Task: estimate the DFT-PBEsol result for a single Ru adatom on 1.5% biaxially tensile-strained Cu(100) (remark: not checked against measurements).
Answer: Ed (hopping, easiest direction) 0.969 eV and energy barrier for the exchange mechanism with a surface atom 0.544 eV